Calculated properties

Crystal & System & Method & Remark & Result \\
\hline
SiFI3 on Si-terminated tetragonal WSi2(112) & - & optB88-vdW//rev-vdW-DF2 & the same calculation in rev-vdW-DF2 missed its lab check on binding energies & harmonic free energy of adsorption at 10 Pa (200 °C) 0.48 eV; harmonic free energy of adsorption at 10 Pa (300 °C) 0.74 eV; harmonic free energy of adsorption at 10 Pa (400 °C) 1.01 eV \\
cubic ZnTe & substitutional Sn impurity at the Zn site & DD-RSH-CAM & - & distance from the Sn atom to its nearest neighbour, Te (charge +2) 2.77 Å; displacement of the Sn atom from the lattice site (charge +2) 0.06 Å; distance from the Sn atom to its nearest neighbour, Te (charge +1) 2.85 Å; displacement of the Sn atom from the lattice site (charge +1) 0.02 Å; distance from the Sn atom to its nearest neighbour, Te (charge 0) 2.87 Å; displacement of the Sn atom from the lattice site (charge 0) 1.76 Å \\